Simulation summary

Q: What does r²SCAN+rVV10 give for one Se atom on free-standing graphene with a divacancy rebuilt as three pentagons and three heptagons (remark: r2SCAN+rVV10 missed the one such barrier measured; bonds of the sheet break open; the atom probably desorbs more easily than it passes)?
A: The ΔE‡ for passage through the sheet (from the landing site) is 4.65 eV.

Task: estimate the rev-vdW-DF2 on r²SCAN+rVV10 geometries result for one O atom on freestanding graphene with an SW defect (remark: r2SCAN+rVV10 missed the one such barrier measured; bonds of the sheet break open; only between two bound sites, not for getting free; partly strain, at r2SCAN+rVV10's lattice constant).
Answer: ΔE‡ for passage through the sheet (from the landing site) 2.26 eV

Task: estimate the rev-vdW-DF2 on r²SCAN+rVV10 geometries result for one Cl atom on free-standing monolayer h-BN with a single B vacancy whose 3 rim atoms are replaced by O (remark: r2SCAN+rVV10 missed the one such barrier measured; bonds of the sheet break open; the atom probably desorbs more easily than it passes; partly strain, at r2SCAN+rVV10's lattice constant).
Answer: ΔE‡ for passage through the sheet (from the landing site) 3.44 eV

Task: estimate the HSE06+rVV10 on r²SCAN+rVV10 geometries result for one V atom on free-standing monolayer 1T-HfSe2 with one Se vacancy in the upper face (remark: not checked against measurements; may not be converged).
Answer: through-layer migration barrier for an atom landing on the upper face, relative to its landing site 2.10 eV and penetration barrier from below, relative to the landing site 1.87 eV

Task: estimate the HSE06-D3(BJ) on r²SCAN+rVV10 geometries result for one Cl atom on free-standing graphene with a single C vacancy whose 3 rim atoms are replaced by N (remark: r2SCAN+rVV10 missed the one such barrier measured; bonds of the sheet break open; the atom probably desorbs more easily than it passes; partly strain, at r2SCAN+rVV10's lattice constant).
Answer: ΔE‡ for passage through the sheet (from the landing site) 5.79 eV

Q: What does rev-vdW-DF2 on r²SCAN+rVV10 geometries give for lone niobium atom on a free-standing one-layer 1H-WS₂ membrane with a top-side S vacancy dimer (remark: not checked against measurements; from below, a trap on the path costs more to leave)?
A: The through-layer migration barrier for an atom landing on the upper face, relative to its landing site is 4.06 eV and the penetration barrier from below, relative to the landing site is 0.66 eV.

Task: estimate the HSE06+rVV10 on r²SCAN+rVV10 geometries result for lone cesium atom on a free-standing one-layer 1H-WSe₂ membrane with a top-side Se vacancy dimer (remark: not checked against measurements).
Answer: through-layer migration barrier for an atom landing on the upper face, relative to its landing site 9.59 eV and penetration barrier from below, relative to the landing site 9.09 eV

Task: estimate the rev-vdW-DF2 on r²SCAN+rVV10 geometries result for one Ti atom on free-standing monolayer 1H-MoTe2 with one Te vacancy in the upper face (remark: not checked against measurements; from below, a trap on the path costs more to leave; leaving the opening costs more).
Answer: through-layer migration barrier for an atom landing on the upper face, relative to its landing site 3.98 eV and penetration barrier from below, relative to the landing site 0.37 eV